Computed values

[GGA-PBEsol] ZrNb3C4 in I4/mmm: elastic tensor component C33 = 665.9 GPa, elastic tensor component C44 = 171.7 GPa, VRH Poisson's ratio = 0.219, speed of sound (longitudinal, polycrystalline) = 8.692 km s⁻¹, polycrystalline transverse sound velocity = 5.215 km s⁻¹, Debye temperature from elastic wave velocities = 763.4 K
[GGA-PBEsol] CaScLi2Ga2 in P-3m1: elastic tensor component C33 = 69.57 GPa, elastic tensor component C44 = 20.09 GPa, VRH Poisson's ratio = 0.233, speed of sound (longitudinal, polycrystalline) = 4.870 km s⁻¹, polycrystalline transverse sound velocity = 2.875 km s⁻¹, Debye temperature from elastic wave velocities = 348.6 K